Calculated properties

Calculations on the initial uptake of tricarbonyl(trimethylenemethane)ruthenium after the inhibitor acetylacetone (enol) (100 Pa; a layer with a one-molecule gap in each cell wherever it stays) on adsorbate-free Ru(0001) versus β-phase Si₃N₄(0001) with coverages of 6.0 OH nm⁻² and 6.0 NH nm⁻² (precursor at 10 Pa) with transition-state theory on optB88-vdW//r2SCAN+rVV10 (no better than guessing on published processes) (remark: r2SCAN+rVV10 missed its lab check on sticking probabilities; first steps on ideal surfaces, not a film's selectivity; the slab has a lower form; this approach missed its lab check on selectivity; uptake on Ru(0001) is rough; uptake on hydroxylated Si3N4 may be too low) yield a log10 of the uptake rate on Ru(0001) over that on hydroxylated Si3N4 (150 °C) of 12.7.